Calculated properties

When an O atom (bonded to 1 In, 2 Ga and 1 Zn; to 2 Ga and 1 Zn without the defect; 3.39 Å from the defect) at interstitial H (charge +1; as a hydroxyl; nearest metals Ga at 2.3 Å, Ga at 2.4 Å, Zn at 2.6 Å, Zn at 2.6 Å and Ga at 2.9 Å) in amorphous-phase InGaZnO4 is calculated with HSE06 on r²SCAN geometries (remark: such values missed their lab check; a learned potential made the glass), the oxygen-17 quadrupolar coupling C_Q is 2.99 MHz.